Simulation summary

* Cr2HfCN2 (space group No. 156): DFT-PBEsol calculated bandgap energy 0.00 eV
* Mo2NbN3 (space group No. 164): rSCAN calculated bandgap energy 0.00 eV
* B6N5P (space group Cm): DFT-PBE calculated bandgap energy 1.36 eV
* Pb2ZrTiO6 (space group No. 38), (001) in-plane biaxial strain of +2.25%, no out-of-plane cell relaxation: mBJ calculated bandgap energy 2.92 eV
* InGa5P3As3 (space group Pm), +3% uniaxial strain along [001]: DFT-PBE calculated bandgap energy 0.50 eV
* TiNbAlC (space group P-3m1), +1.5% biaxial strain in the (0001) plane, other dimensions held: DFT-PBE calculated bandgap energy 0.00 eV
* TlI (space group Pm-3m), on the lattice of CsI: HSE06@PBE calculated bandgap energy 2.76 eV; vs experiment: unstrained TlI (Cmcm): band gap 2.8 eV
* GaVC2 (space group No. 160): PW91 calculated bandgap energy 0.51 eV